Calculations on rhombohedral HfAs<sub>2</sub>S<sub>2</sub> in R-3m with r²SCAN+rVV10 yield a formation energy of -1.07 eV per atom.

Calculations on rhombohedral RbTaO<sub>3</sub> in R3m with DFT-r2SCAN yield a formation energy of -2.83 eV per atom.

With DFT-HSE06, we obtain for orthorhombic Ho<sub>4</sub>In<sub>2</sub>O<sub>9</sub> in Cmc2<sub>1</sub> a formation energy of -3.00 eV per atom.

With DFT-r2SCAN, we obtain for cubic LuMgZn<sub>2</sub> in Fm-3m a formation energy of -0.33 eV per atom.